Computed values

[r2SCAN] PrCoSb2 [P4/nmm] (remark: 4f moments left out): d ln M/d ln V = 1.12, K = 71.9 GPa
[r2SCAN] MnNi7 [Fm-3m]: d ln M/d ln V = 0.64, K = 203 GPa